First-principles data

With r²SCAN, we obtain for the (010) surface plane of Mg2In3Sn3 in Pmmm (terminated by Mg2Sn2 over In3Sn) an electron work function of 3.86 eV.
Calculations on the (100) surface of MgVRhIr in P4mm (ending in RhIr over MgV) with r²SCAN yield an electron work function of 4.21 eV.
Calculations on the (100) surface of Sr13Si14O in C2/m (ending in 2 Sr over Sr) with r²SCAN yield an electron work function of 1.76 eV.
With r²SCAN, we obtain for the (0001) surface plane of Nd2Zn6Ge3 in P-62m (terminated by Zn3Ge3 over Nd2Zn3) an electron work function of 4.94 eV.